{"formula": "α-cristobalite SiO2(101) with 4.9 single silanols per nm²", "case": "C atom (in C9H24HfN3O3; bonded to 3 H and N; one of 3 alike) of the adsorbed product of the step O-Hf(NEtMe)3* + O3 → O-Hf(NEtMe)2(NMeCHMe-OOOH)* (earlier: Hf(NEtMe)4 binds at O-H and loses NEtMe as HNEtMe), coverage 0.61 per nm²", "xc": "HSE06 ΔSCF on r2SCAN+rVV10 geometries", "remark": "not checked against measurements; the product may have lower forms", "core-level C 1s binding-energy shift relative to C bonded to 3 H and N in gaseous Hf(NEtMe)4, a mean over 4 such atoms [eV]": 0.00}
{"formula": "hydroxyl-covered monoclinic HfO2(-111) with OH densities of 2.3 nm⁻² (terminal) and 2.3 nm⁻² (bridging)", "case": "C atom (bonded to H, C and 2 Co) of intact adsorbed dicobalt hexacarbonyl tert-butylacetylene, adsorbate coverage of 0.76 per nm²", "xc": "r2SCAN ΔSCF on r2SCAN+rVV10 geometries", "remark": "not checked against measurements; less sure, as electrons probably drifted into a level that the hole pulls down", "core-level C 1s binding-energy shift (relative to C bonded to H, C and 2 Co in gaseous CCTBA) [eV]": -0.21, "final-state (screening) part of the C 1s shift (relative to C bonded to H, C and 2 Co in gaseous CCTBA) [eV]": -0.90}